Calculated properties

crystal & space group & theory & remark & energy of mixing from ZrHg and PdHg in the P4/mmm structure [meV/atom] \\
\hline
ZrPd3Hg4 & I4/mmm & r2SCAN & doubtful: the cell and its end members may not have kept one structure & 129.0 \\
ZrPdHg₂ & P4/mmm & rSCAN & doubtful: it includes the strain energy of another functional's geometry & 49.31 \\